Computed values

* trigonal Ti2S2SeTe (P3m1): PBE+D3(BJ) cell volume per atom 21.1 Å3/atom